First-principles data

Zn4KSb3O12 [R3] by DFT-r2SCAN (remark: signs depend on the cell's orientation) → ionic contribution to the clamped EO tensor element r33 0.20 pm/V, ionic contribution to the clamped EO tensor element r11 0.06 pm/V, ionic contribution to the clamped EO tensor element r13 -0.13 pm/V, ionic contribution to the clamped EO tensor element r41 -0.12 pm/V, ionic contribution to the clamped EO tensor element r22 0.01 pm/V, ionic contribution to the clamped EO tensor element r51 -0.20 pm/V
Ti2ZrO6 [P1] by DFT-r2SCAN (remark: signs depend on the cell's orientation) → ionic contribution to the clamped EO tensor element r63 2.77 pm/V, ionic contribution to the clamped EO tensor element r41 2.72 pm/V, ionic contribution to the clamped EO tensor element r11 -1.33 pm/V, ionic contribution to the clamped EO tensor element r21 -1.24 pm/V, ionic contribution to the clamped EO tensor element r31 -1.05 pm/V, ionic contribution to the clamped EO tensor element r33 -0.93 pm/V